r2SCAN with independent particles and r2SCAN's gap, at long wavelengths predicts that Th(CN2)2 (space group I4/mmm) (gap: own, wavelength: 589, thickness: 500) has a n(0) (IPA) of 2.26 and a zero-frequency birefringence at the independent-particle level of 0.903.

r²SCAN predicts that the copper magnesium oxide CuMg3O4 (space group Pm-3m) has a formation energy per atom of -2.39 eV atom⁻¹.

DD-RSH-CAM with spin-orbit coupling gives In2GaAlP4 (space group Pc) a calculated bandgap difference (lowest direct − fundamental, DD-RSH-CAM) of 0.00 eV.

r²SCAN predicts that the Li-Pb compound Li3Pb2 (space group P4/mmm) has a ρ of 6.69 g cm⁻³, a cohesive energy of 2.36 eV atom⁻¹ and a density of states at the Fermi level of 0.303 per eV per atom.

r²SCAN predicts that the Na-Pd compound NaPd2 (space group Fd-3m) has a ρ of 7.37 g cm⁻³, a cohesive energy of 3.27 eV atom⁻¹ and a density of states at the Fermi level of 0.50 per eV per atom.

r²SCAN gives SrGe2P2 (space group P4_2mc) (temperature: 300) a largest eigenvalue of κ_lat (r2SCAN, phonon BTE, T = 300 K) of 1.55 W m-1 K-1, a r2SCAN-BTE orientationally averaged lattice thermal conductivity at 300 K in the isotopically pure limit of 1.54 W m-1 K-1, a fractional four-phonon contribution to the inverse lifetime of heat-carrying phonons at 300 K from Boltzmann transport theory at the r2SCAN level of 13 % and a cutoff MFP giving half of the total lattice thermal conductivity at 300 K by the BTE with the r2SCAN meta-GGA of 33.9 nm.

r²SCAN gives Sc2NS (space group P6_3/mmc) a plasma energy ħω_p (r2SCAN) of 3.85 eV, a ρ(300 K) for 8 nm × 8 nm wire from r2SCAN of 27.9 μΩ cm, a Ziman resistivity ρe-ph at T = 77 K (r²SCAN) of 1.38 μΩ cm, a relative temperature coefficient of the electron-phonon resistivity, d(ln ρ)/dT, at 300 K of 0.45 % per K, a Drude relaxation time at 300 K (r2SCAN) of 12.1 fs and a r2SCAN electrical resistivity anisotropy ratio (max/min) of 8.29.

r²SCAN predicts that the dysprosium copper arsenide Dy2CuAs2 (space group P6_3/mmc) has a formation energy per atom of -1.36 eV atom⁻¹.

r²SCAN gives Cu4SiS4 (space group P2_1/c) a V/N of 16.8 Å³ per atom.

PBEsol with the coupling to phonons predicts that the lithium yttrium palladium arsenide LiYPd2As2 (space group P6_3/mmc) has a linear specific heat coefficient of 9.21 mJ/(mol K²).

r2SCAN+rVV10 gives KNaCu5P3 (space group R3m) a V/N of 17.0 Å³ per atom.

r2SCAN, averaged at 300 K gives CsAgCl2 (space group P4/nmm) an avg. mh* of 1.67 m_0.

at 0 K, r2SCAN gives Rb3MoO3F3 (space group R3) a largest linear electro-optic coefficient at constant strain of 3.54 pm/V, a maximum n³r (clamped) of 12.4 pm/V and a maximum clamped electro-optic figure of merit n³r/ε (ε along the field) of 1.84 pm/V.

anisotropic Eliashberg theory in PBEsol, with spin-orbit coupling gives the Th-Pb compound ThPb3 (space group Pm-3m) a superconducting transition temperature from anisotropic Eliashberg theory including spin-orbit coupling of 3.0 K.

r2SCAN+rVV10 gives alpha-BaCu2Se2 a ρ of 6.59 g cm⁻³, an energy above the convex hull of competing phases of -6 meV/atom and a cohesive energy of 4.24 eV atom⁻¹.

r2SCAN+rVV10 gives the sodium calcium lanthanum nitride NaCa4LaN2 (space group R-3m) a V/N of 28.6 Å³ per atom.